DFT results

Task: estimate the DD-RSH-CAM result for Bi on Te's site in alpha-As2Te3 (space group C2/m) (on the 4i site with 3 As neighbours at a mean 2.80 Å) (remark: this charge state isn't settled).
Answer: distance from the Bi atom to its nearest neighbour, As (charge +1) 2.83 Å, displacement of the Bi atom from the lattice site (charge +1) 0.92 Å, distance from the Bi atom to its nearest neighbour, As (charge -1) 2.84 Å and displacement of the Bi atom from the lattice site (charge -1) 0.40 Å